First-principles data

rev-vdW-DF2 gives solid Fe(C14H8F6) (C14H8F6 has SMILES FC1(F)C(F)(F)C(F)([c-]2cccc2)C1(F)[c-]1cccc1) (crystalline molecular solid, P21/c symmetry, primitive-cell Z = 4) a ⟨Fe–C⟩ of 2.024 angstrom, a nearest F–H distance between neighboring molecules of 2.39 angstrom, a nearest F–C distance between neighboring molecules of 3.11 angstrom, a nearest C–H distance between neighboring molecules of 2.85 angstrom and a nearest Fe–C distance between neighboring molecules of 4.15 angstrom.